Simulation summary

Q: What does PBE give for orthorhombic calcium bromide (-0.5% uniaxial strain along [010]) (remark: doubtful)?
A: The hole conductivity effective mass (directional harmonic mean) is 0.903 m0.

Task: estimate the vdW-DF-cx result for hexagonal InGaS₂ (P6̄m2, hexagonal) (-0.75% uniaxial strain along [1-100]).
Answer: hole conductivity effective mass (directional harmonic mean) 0.356 m0

Q: What does r2SCAN give for CsO3Br (R3m)?
A: The hole conductivity effective mass (directional harmonic mean) is 2.158 m0.

Q: What does PBE+D3 give for tetragonal Rb₆BiAs (P4/mmm, tetragonal) (at 4.5 GPa)?
A: The hole conductivity effective mass (directional harmonic mean) is 0.773 m0.

Q: What does PBE give for rhombohedral InAl₄P₅ (R3m, rhombohedral)?
A: The hole conductivity effective mass (directional harmonic mean) is 0.370 m0, the arithmetic mean of the Voigt and Reuss shear moduli is 43.09 GPa, the polycrystalline Young's modulus (Hill) is 109.0 GPa, the C11 is 142.6 GPa and the C12 is 48.59 GPa.

Q: What does PBE give for 3C-silicon carbide (+0.75% uniaxial strain along [110])?
A: The hole conductivity effective mass (directional harmonic mean) is 0.486 m0, the total energy per atom referenced to zero strain is 0.639 meV atom⁻¹ and the longitudinal stress in uniaxial tension (+) or compression (−) is 3.302 GPa.
In experiments on unstrained SiC (3C, F-43m), the hole mass is 0.45 m_e.

Q: What does r2SCAN give for orthorhombic lithium orthoniobate (Li₃NbO₄) (Pnma, orthorhombic) (remark: doubtful)?
A: The hole conductivity effective mass (directional harmonic mean) is 4.127 m0.

Task: estimate the AM05 result for rhombohedral YAlN₂ (R3̄m, rhombohedral).
Answer: hole conductivity effective mass (directional harmonic mean) 0.438 m0, arithmetic mean of the Voigt and Reuss shear moduli 107.6 GPa, polycrystalline Young's modulus (Hill) 272.6 GPa, C11 349.7 GPa and C12 130.2 GPa